[LAK] ScTiO3 (R3m, No. 160): calculated band gap = 0.00 eV
[mBJ] TiSi4C5 (R3m), +2% biaxial strain in the (0001) plane: calculated band gap = 1.62 eV
[r2SCAN] Pt4GeSi3 (Pmc21), +2% uniaxial strain along [010]: E_strained − E_unstrained = 3.361 meV atom⁻¹, uniaxial stress (tension positive) = 3.667 GPa
[PET-MAD-S 1.6 (machine-learned potential)] InGa2B3As2P4 (P1, No. 1): atomic volume = 17.2 Å3/atom